[DFT (r2SCAN)] cubic Ta2NaKO6 [Fm-3m]: density = 6.91 g/cm³, energy above competing phases = 14 meV/atom, cohesive energy = 6.39 eV/atom
[DFT (r2SCAN)] orthorhombic Sn4NiLi4O12 [I212121]: volume = 11.4 Å³/atom
[DFT (r2SCAN)] monoclinic GaCuBPO6(010) surface [Cc] (remark: perhaps lowered by a distortion): surface energy = 1.32 J/m2
[hybrid DFT (HSE06)] rhombohedral WBa6O6F6 [R-3]: theoretical least direct gap = 4.80 eV, theoretical band gap with spin-orbit coupling = 4.75 eV
[hybrid DFT (HSE06)] orthorhombic HfAgCsS3 [Cmcm]: theoretical band gap = 1.86 eV
[r2SCAN+U] trigonal MoNi2O6 [P321]: shear modulus = 91 GPa, Young's modulus = 233 GPa
[optB86b-vdW] 1T-NbTe2: density = 7.29 g/cm³, energy above competing phases = 42 meV/atom, states at Fermi level = 0.73 per eV per atom; vs measured: NbTe2 (hexagonal): density 7.6 g/cm³ (298 K)
[the study of doping limits (r2SCAN, against HSE06's band edges)] orthorhombic BiZn3Cs3P2 [Cmcm]: p-type doping limit above the valence-band top = -0.40 eV, n-type doping limit below the conduction-band bottom = -0.17 eV
[DFT (r2SCAN)] Hf2TaO5N [P21/c]: bulk modulus = 246 GPa
[DFT (r2SCAN)] cubic Ni8Y3(110) surface [Im-3m]: surface energy = 1.62 J/m2
[HSE06+D3] orthorhombic Ba3SnP8F48 [Amm2]: formation energy = -2.96 eV/atom
[r2SCAN+rVV10] cubic Hf3MgO(221) surface [Pm-3m]: work function = 3.83 eV
[DFT (r2SCAN)] tetragonal Ir3Mn2Ge2 [I4/mmm]: density = 13.15 g/cm³, energy above competing phases = 209 meV/atom, cohesive energy = 5.28 eV/atom, states at Fermi level = 0.74 per eV per atom
[r2SCAN+U] Ni16CoSi7O32 [P-43m], (100) surface (remark: may be polar): surface energy = 1.83 J/m2
[DFT (r2SCAN)] orthorhombic BeW4B4(010) surface [Cmcm]: surface energy = 2.24 J/m2
[DFT (r2SCAN)] tetragonal Ti4La2BaNa2O13 [I4/mmm]: net magnetic moment = 0.00 μB/atom
[DFT (r2SCAN)] trigonal Nd6La13O28 [P-3m1]: shear modulus = 39 GPa, Young's modulus = 105 GPa
[DFT (r2SCAN)] triclinic V8NbSn2GdO28 [P-1] (remark: the magnetic order is undecided): net magnetic moment = 0.17 μB/atom
[r2SCAN+rVV10] monoclinic KGe3P3 [C2/m]: bulk modulus = 33 GPa
[DFT (r2SCAN)] tetragonal Pd5TaTe2 [I4/mmm]: bulk modulus = 43 GPa
[r2SCAN+rVV10] monoclinic MgB4 [C2/m]: bulk modulus = 167 GPa
[r2SCAN+rVV10] Li2ZnOsO6 [R3]: formation energy = -1.52 eV/atom
[DFT-PBEsol] SrCa3LuYHf8Cu3Te6 [I4/mmm]: density = 8.37 g/cm³, energy above competing phases = 29 meV/atom, states at Fermi level = 0.43 per eV per atom
[G0W0 with spin-orbit coupling] orthorhombic ZnHg2S3 [Cmc21]: theoretical band gap = 1.25 eV
[r2SCAN+rVV10] triclinic PdH2TeO6 [P1]: volume = 10.5 Å³/atom
[DFT (r2SCAN)] orthorhombic IrMoB [Pnma]: shear modulus = 119 GPa, Young's modulus = 318 GPa
[DFT (r2SCAN)] orthorhombic Cu2GeSe2S(010) surface [Imm2]: work function = 4.95 eV
[DFT (r2SCAN)] monoclinic Zr3Sc6BaC6 [C2/m] (remark: the magnetic order is undecided): largest atomic moment = 0.13 μB, magnetisation = 0.05 T, size of the spin polarisation at Fermi level = 4 %
[DFT (r2SCAN)] Fe35Ga2Al7Si26 [R-3]: volume = 10.4 Å³/atom
[DFT (r2SCAN)] cubic CoTa [Pm-3m]: shear modulus = 100 GPa, Young's modulus = 261 GPa
[hybrid DFT (HSE06)] monoclinic Au2SiTe3 [Cc]: theoretical least direct gap = 1.55 eV, theoretical band gap with spin-orbit coupling = 1.46 eV, density = 7.59 g/cm³, energy above competing phases = 45 meV/atom
[DFT (r2SCAN)] rhombohedral Sc2YLuO6 [R-3]: bulk modulus = 169 GPa